{"formula": "Cs4Ag2TaVS8", "sg": "F222", "xc": "hybrid DFT (HSE06)", "calculated least direct gap [eV]": 2.72, "density [g/cm³]": 3.85, "energy above competing phases [meV/atom]": 1}